{"compound": "reaction Rh(acac)(cod)* → Rh(cyclo[CH2CH2CHCHCH2CHCHCH])(acac)* + H* on Rh(211) precovered with 5.6 Al per nm²", "system": "1.78 nm² cell, acac: acetylacetonate, cod: 1,5-cyclooctadiene", "method": "harmonic transition-state theory on rev-vdW-DF2", "remark": "this method missed its lab check on clean surfaces' barriers; may be too fast, as any rise to the separated fragments isn't counted", "log10 of the reaction probability per collision from the gas (300 °C)": 0.0}
{"compound": "Si-N cleavage reaction in silicon nitride wet etching by aqueous HF2⁻ (model cluster Si(OH)3-NH2)", "system": "etchant at 1 mol/L, no additional explicit waters, associative path", "method": "ωB97M-V/C-PCM//B3LYP-D4", "remark": "this method missed its lab check; the change with temperature is unreliable; with so few waters the barrier may be far off; ωB97M-V's Si-N barriers are far below those from measured etch rates", "log10 of the Eyring rate per bond in s⁻¹ (80 °C, 1 mol/L of etchant)": 4.3}
{"compound": "a shorted capacitor of polar (Pca21) HfO2 (001) between W(110) electrodes", "system": "8 cation planes thick, bcc W strained to fit the film, abrupt single-domain model, polarization counted from cubic fluorite, with 1 O added for each outermost cation at its top interface, at the bottom electrode", "method": "RPBE on r²SCAN+rVV10 geometries", "remark": "the same calculation in r2SCAN+rVV10 missed its lab check; includes any change in the interface's bonding", "change in the electron barrier on polarization switching (pointing away from the electrode minus toward it) [eV]": -0.52}
{"compound": "Ta", "space_group": "Im-3m", "system": "S trapped at a vacancy, S next to 5 Ta", "method": "r²SCAN", "remark": "rough, from a coarse k-mesh", "relaxation volume [Å³]": -0.9}
{"compound": "CdI2-type hafnium(IV) sulfide", "system": "K_Hf center", "method": "r²SCAN+rVV10 with HSE06 band edges", "transition level above valence band (+1/-1) [eV]": 0.60, "transition level below conduction band (+1/-1) [eV]": 1.26}
{"compound": "reaction N2H4* → NH2NH* + H* on Ru(0001) precovered with 1.3 DMBD per nm²", "system": "1.59 nm² cell, dmbd: 2,3-dimethylbutadiene", "method": "harmonic transition-state theory on rev-vdW-DF2", "remark": "this method missed its lab check on clean surfaces' barriers; any barrier to entering the layer is left out", "log10 of the reaction probability per collision from the gas (300 °C, if the layer doesn't block it)": 0.0}
{"compound": "monoclinic gallia", "system": "Fe_Ga-Hf_Ga complex, charge +1, spin 5/2, on the Ga site with 6 O at a mean 2.00 Å and the Ga site with 6 O at a mean 2.00 Å, about C1 symmetry, nucleus: Fe with 6 O at 1.92 to 2.18 Å, part of the defect and with the most spin", "method": "DD-PBE0 on HSE06 geometries", "net spin on the atom (in its Voronoi cell) [electrons]": 4.317}
{"compound": "hexafluoroacetylacetone (enol) adsorbed on Si(100)-(2×1), with one F on each dimer atom", "system": "molecular adsorption, coverage 0.85 nm⁻²", "method": "r²SCAN+rVV10", "remark": "not checked against measurements; at best metastable, as a reacted form is lower in r2SCAN+rVV10", "adsorption energy (negative if bound) [eV]": -0.59}